Computed values

MgCo6P4 (space group P-6m2), (0001) surface, ending in MgCo3P over Co3P3; DFT (r2SCAN); work function φ 4.35 eV
Mg8ZnGa2 (space group C2/m), (001) surface, ending in Mg over Ga; DFT (r2SCAN); work function φ 3.64 eV
(111)-oriented A15 tungsten surface, half a layer of W termination above 3 W; DFT (r2SCAN); work function φ 4.33 eV [expt.: W (phase not stated): work function 4.49 eV (single crystal, (111) face, hot surface, surface ionisation)]
tetragonal SrMgAu2Ga intermetallic (space group No. 119), (001)-oriented surface, Sr termination above Au; DFT (r2SCAN); work function φ 2.29 eV
(101)-oriented tetragonal MnFe4B2P surface (space group No. 140), half a layer of P termination above Fe; DFT (r2SCAN); work function φ 4.51 eV
LaPtGa2Al (space group Imm2), (011) surface, ending in Ga over Ga and Pt; DFT (r2SCAN); work function φ 4.55 eV
triclinic tantalum sulfide (Ta3S5) (space group No. 1), (01-1)-oriented surface, half a layer of Ta termination above 5 S; DFT (r2SCAN); work function φ 4.60 eV
HfTiCu2Si4 (space group P4mm), (001) surface, ending in 2 Cu over Si and Ti; DFT (r2SCAN); work function φ 4.64 eV
BiFeOTe2 (space group P1), (010) surface, ending in Te over Te and 2 Fe; DFT (r2SCAN); work function φ 4.88 eV
(101)-oriented tetragonal BaTi2As2O surface (space group No. 123), As termination above BaTi; DFT (r2SCAN); work function φ 3.80 eV
hexagonal cerium cobalt silicide (Ce2CoSi3) (space group No. 191), (20-21)-oriented surface, CoSi3 termination above 4 Ce; DFT (r2SCAN); work function φ 3.45 eV
tetragonal CrAu4 intermetallic (space group No. 87), (110)-oriented surface, Au termination above Au and Cr; DFT (r2SCAN); work function φ 4.89 eV
(101)-oriented tetragonal gallium(III) selenide surface (space group No. 109), half a layer of Ga termination above 3 Se; r2SCAN+rVV10; work function φ 4.76 eV
orthorhombic lithium europium antimonide (LiEuSb) (space group No. 62), (100)-oriented surface, half a layer of Eu termination above Li; r2SCAN+rVV10; work function φ 2.49 eV
orthorhombic ruthenium aluminum silicide (Ru6AlSi5) (space group No. 71), (011)-oriented surface, half a layer of Ru termination above Si, Ru and Al; DFT (r2SCAN); work function φ 4.32 eV
orthorhombic Nb2Co7 intermetallic (space group No. 69), (001)-oriented surface, 2 Co termination above Nb; DFT (r2SCAN); work function φ 4.71 eV
monoclinic lanthanum yttrium antimonide (LaY5Sb6) (space group No. 12), (010)-oriented surface, Y2Sb2 termination above LaYSb2; r2SCAN+rVV10; work function φ 4.04 eV
orthorhombic Ba8IrPt2Au intermetallic (space group No. 65), (110)-oriented surface, half a layer of Ba termination above Ba and 2 Pt; DFT (r2SCAN); work function φ 2.05 eV
monoclinic scandium cobalt silicide (Sc3Co2Si4) (space group No. 12), (010)-oriented surface, Sc3Co2Si4 termination above Sc3Co2Si4; DFT (r2SCAN); work function φ 4.26 eV
orthorhombic Sr3In5 intermetallic (space group No. 63), (001)-oriented surface, Sr termination above In; DFT (r2SCAN); work function φ 2.89 eV
triclinic niobium sulfide (Nb3S5) (space group No. 1), (01-1)-oriented surface, half a layer of Nb termination above 5 S; DFT (r2SCAN); work function φ 4.68 eV
orthorhombic lanthanum palladium silicide (La4Pd3Si) (space group No. 25), (010)-oriented surface, La2PdSi termination above La2Pd2; DFT (r2SCAN); work function φ 2.94 eV
(110)-oriented orthorhombic Sr6Pt(CN2)2N3 surface (space group No. 18), Sr termination above N, Sr, N and 2 N; DFT (r2SCAN); work function φ 2.05 eV
cubic Sc6Ir7Al16 intermetallic (space group No. 225), (111)-oriented surface, 3 Al termination above Ir4Al2; DFT (r2SCAN); work function φ 4.48 eV